Calculated properties

According to r²SCAN+rVV10, the reaction aniline → NHPh* + H* (by N-H scission) on bare RuO2(110) slab (1.18 nm² cell) (remark: not checked against measurements; r2SCAN+rVV10's magnetism here may be an artefact) has an energy of the adsorbed products relative to the separated reactants of -2.41 eV.
According to DFT (r2SCAN), N on Si's site with added H near the interface of pseudomorphic Si0.75Ge0.25 on Si(001) (3.7 Å into the Si from interface 1) (remark: one site in one model; shallow levels aren't counted) has a lowest-energy charge state over the entire Si0.75Ge0.25 bandgap of 0.00 e.
At the DFT (r2SCAN) level, the bcc Mo(110) / 7.1 C atoms per nm² / bcc Mo(110) junction (listed from the bottom up, close-packed rows parallel) (remark: an idealized interface) shows a mean net atomic charge of interlayer C (Bader analysis) of -1.50 e and a shortest carbon-molybdenum distance of 2.05 Å.
According to PBE0-D3(BJ), the gas-phase reaction GaEt → GaH + C2H4 (remark: the same calculation in ωB97M-V missed its lab check; the saddle lies below the separated products) has a one-step enthalpic barrier at 298 K of 90.5 kJ/mol and a ΔS‡ (298 K, 1 bar), one step of -14 J/(mol K).
At the rev-vdW-DF2 on r²SCAN+rVV10 geometries level, one He atom in vitreous Si3N4 (at one cell's lowest site, centred 2.7 Å from the nearest atom of the undisturbed glass, closest contact He to N 2.71 Å) (remark: not checked against measurements; a learned potential made the glass) shows a dissolution energy (referenced to the free gas, negative if favorable) of 0.08 eV.
At the DD-r²SCAN level, a N dopant on an O site in ZnO (net spin 2 μB at charge +1 and 1 μB at charge 0) (remark: one charge is never the lowest (negative U); such barriers missed their lab check, and real ones can be far lower) shows a non-radiative electron-capture barrier by Marcus theory, starting from charge state +1 of 0.82 eV and a Marcus barrier for hole capture in charge state 0 of 0.00 eV.
At the scalar-relativistic MP2 level, an isolated pair of neutral Sc and Bi atoms (lowest electronic state found, classical scattering by the repulsive part of the potential, by centre-of-mass energy) (remark: not checked against measurements) shows a transport cross section at 100 eV of 5.16 Å², a transport cross section at 300 eV of 3.11 Å², a transport cross section at 1000 eV of 1.65 Å² and a transport cross section at 3000 eV of 0.864 Å².
According to r²SCAN+rVV10//rev-vdW-DF2, SiF(CH3)3* → Si(CH3)3* + F* on Ir(111) (remark: the same calculation in rev-vdW-DF2 missed its lab check) has an activation energy from the adsorbed reactant of 1.08 eV and a TS energy vs. gas-phase reactant of 0.55 eV.
According to r²SCAN+rVV10//rev-vdW-DF2, SiI2OCH(CH3)2* → CH3CH(CH3)O* + SiI2* on the Si-terminated C49-TiSi2(021) surface (a < c < b) (remark: not checked against measurements; an adsorbate has partly split) has a reaction energy at infinite separation of the adsorbed species of -0.53 eV.
According to PBEsol on r²SCAN geometries, an Au dopant on a Ru site in AlRu [Pm-3m] (rich limits set by the pure elements or spontaneous vacancies, ignoring other compounds) (remark: not checked against measurements) has a solution energy of Au under Ru-rich conditions, relative to bulk Au of -0.30 eV and a solution energy of Au under Al-rich conditions, relative to bulk Au of -1.55 eV.
At the r²SCAN+rVV10//rev-vdW-DF2 level, the reaction CHCOH* → CCOH* + H* on Rh(211) (remark: not checked against measurements; the slab's lower magnetic state isn't used) shows a reaction energy at infinite separation of the adsorbed species of -0.24 eV.
According to r²SCAN+rVV10, BMe3 adsorbed on bare NiSi(010), in the setting Pnma, whose b is the shortest axis (coverage 0.89 per nm², intact) (remark: the thin slab distorts; the surface is metastable, as it has a lower form) has a closest bonding distance of adsorbate B to surface Ni of 2.25 Å, a closest bonding distance of adsorbate C to surface Ni of 2.22 Å, a closest bonding distance of adsorbate B to surface Si of 2.17 Å, a closest bonding distance of adsorbate C to surface Si of 2.16 Å, a closest bonding distance of adsorbate H to surface Ni of 1.80 Å and a largest adsorption-induced change in B-C bond length of 0.185 Å.